DFT results

Crystal & Space group & Functional & Result & experiment \\
\hline
Pt$_{7}$CuGe$_{2}$ & I4/mmm, #139 & DFT-r2SCAN & 400–700 nm absorption cross section per volume of a sphere in water in the small-particle limit 16 μm²/μm³; 700–1350 nm absorption cross section per volume of a sphere in water in the small-particle limit 4.3 μm²/μm³ & - \\
Fe$_{2}$PoCl$_{8}$ & C2/m, #12 & r2SCAN+U+rVV10 & electron eff. mass (14° off the (100) normal) 1.0 m_0; effective electron mass at 14° to the c direction 2.1 m_0; effective electron mass in the b direction 2.8 m_0 & - \\
SrMgAuGe$_{2}$ & I$\bar{4}$m2, #119 & DFT-r2SCAN & elastic tensor component C$_{11}$ 121 GPa; elastic tensor component C$_{12}$ 31.4 GPa; elastic tensor component C$_{13}$ 42.1 GPa; elastic tensor component C$_{33}$ 123 GPa; elastic tensor component C$_{44}$ 45.3 GPa; elastic tensor component C$_{66}$ 30.0 GPa & - \\
Ce2H4S & R-3m & DFT-r2SCAN & conduction-band effective mass 5.10 m_0 & - \\
Ba$_{3}$SrRh$_{2}$O$_{9}$ & P$\bar{3}$m1, #164 & DFT-r2SCAN & net spin moment 0.27 μB/atom & - \\
Cu4AuSi & Imma & DFT-r2SCAN & 400–700 nm absorption cross section per volume of a sphere in water in the small-particle limit 20 μm²/μm³; 700–1350 nm absorption cross section per volume of a sphere in water in the small-particle limit 2.3 μm²/μm³ & - \\
Rh$_{2}$BiSb & P$\bar{6}$m2, #187 & DFT-r2SCAN & lightness in the CIE L*a*b* color space 77; color coordinate a* 1; b* (CIELAB color) 12; CIELAB chroma C* 12 & - \\
Bi$_{2}$OS$_{2}$ & Ibam, #72 & r2SCAN+rVV10 & formation energy per atom -0.71 eV per atom & - \\
Au$_{5}$InSb$_{2}$ & P2$_{1}$/m, #11 & DFT-r2SCAN & formation energy per atom 0.01 eV per atom & - \\
CsEr$_{2}$Ag$_{3}$Te$_{5}$ & Cmcm, #63 & r2SCAN+rVV10 & m$_{h}$* (∥ a) 0.18 m_0; m*$_{h}$,∥c 0.61 m_0; hole effective mass along the b axis 1.4 m_0 & - \\
Rb$_{2}$MgThSe$_{4}$ & P2/m, #10 & r2SCAN+rVV10 & formation energy relative to the convex hull 37 meV per atom; E$_{coh}$ per atom 4.28 eV per atom; crystal density 5.10 g/cm³; heat of formation with spin-orbit effects included -1.702 eV per atom & - \\
YMgZnGa & F$\bar{4}$3m, #216 & DFT-r2SCAN & 400–700 nm absorption cross section per volume of a sphere in water in the small-particle limit 11 μm²/μm³; 700–1350 nm absorption cross section per volume of a sphere in water in the small-particle limit 6.2 μm²/μm³ & - \\
Sn$_{2}$BiTe & I4$_{1}$/amd, #141 & r2SCAN+rVV10 & Sn 5s PDOS at E$_{F}$ (states/eV/Sn atom) 0.15; Sn 5p PDOS at E$_{F}$ (states/eV/Sn atom) 0.26; Bi 6s PDOS at E$_{F}$ (states/eV/Bi atom) 0.028; Bi 6p PDOS at E$_{F}$ (states/eV/Bi atom) 0.59; Te 5s PDOS at E$_{F}$ (states/eV/Te atom) 0.021; Te 5p PDOS at E$_{F}$ (states/eV/Te atom) 0.34 & - \\
InGaS$_{3}$ & P6$_{1}$, #169 & DFT-r2SCAN & zz component of the In electric-field-gradient tensor in its principal axis system -4.26 ×10²¹ V/m²; quadrupole asymmetry parameter for indium 0.56; magnitude of the In quadrupole coupling constant 79.5 MHz; position of the highest-frequency peak in the indium NQR spectrum 12.9 MHz; zz component of the Ga electric-field-gradient tensor in its principal axis system -3.00 ×10²¹ V/m²; quadrupole asymmetry parameter for gallium 0.79 & - \\
La4Au3Sb8 & P-4m2 & r2SCAN+rVV10 & bulk resistivity times mean free path along the axis where the product is largest 200 ×10⁻¹⁶ Ω m² & - \\
Ba$_{2}$Pb(OH)$_{6}$ & R$\bar{3}$, #148 & r2SCAN + SOC & SOC-induced valence-band spin splitting 0.00 meV; coefficient α of the SOC-induced valence-band spin splitting 0.00 eV Å; conduction-band spin splitting 0.00 meV; conduction-band spin-splitting coefficient α 0.00 eV Å & - \\
Rh$_{5}$Ga$_{2}$P & Pbam, #55 & DFT-r2SCAN & reflectivity at 450 nm 54 %; reflectivity at 550 nm 58 %; reflectivity at 633 nm 56 %; reflectivity at 650 nm 56 % & - \\
Y$_{3}$FeAl$_{3}$Sn$_{2}$ & P$\bar{6}$2m, #189 & DFT-r2SCAN & normalized volume derivative of the magnetic moment, (V/M)(dM/dV) 1.02; bulk modulus 77.0 GPa & - \\
NaPbMnO$_{4}$ & Imma, #74 & r2SCAN+U & minimum Mn–O interatomic distance 1.97 Å; minimum Pb–O interatomic distance 2.16 Å; minimum Na–O interatomic distance 2.20 Å & - \\
SrLa2Au2 & P4/mbm & DFT-r2SCAN & minimum La–Au interatomic distance 3.22 Å; minimum Sr–Au interatomic distance 3.37 Å & - \\
C10H6Br4Cl2HgN2 & P-4b2 & r2SCAN+rVV10 & E(VB) − E(VB−1) 0.00 eV & - \\
Ru3GaGe2 & P4/mmm & DFT-r2SCAN & magnitude of the Ge quadrupole coupling constant 1.30 MHz; position of the highest-frequency peak in the germanium NQR spectrum 0.217 MHz & - \\
ScAgGe & P$\bar{6}$2m, #189 & DFT-r2SCAN & reflectivity at 450 nm 50 %; reflectivity at 550 nm 51 %; reflectivity at 633 nm 49 %; reflectivity at 650 nm 49 % & - \\
CaGa$_{2}$O$_{4}$ & Fd$\bar{3}$m, #227 & r2SCAN shifted to the HSE06 gap & long-wavelength index of refraction 1.86; electronic dielectric constant 3.45; n at 589 nm 1.89; V-number 43; direct absorption edge (α = 1 μm⁻¹) 4.95 eV; theoretical onset energy in excess of the band gap E$_{g}$ 0.40 eV & CaGa2O4 (phase not stated): refractive index 1.751 (at 589 nm, least principal value) \\